DFT results

crystal; symmetry; case; theory; lowest optical phonon at the zone centre (negative if imaginary) [cm⁻¹]
AgGaGe5; P4/mmm; -; MACE-MPA-0 (machine-learned potential); -46.90
Mo4S3SeTe4; P3m1; -1.6% biaxial strain in the (0001) plane; r2SCAN+rVV10; 15.97
CaAg2Ga4; I4/mmm; -; PET-MAD-S 1.6 (machine-learned potential); -48.63
HfAu5; P-62m; -; PET-OMat-S (machine-learned potential); 45.91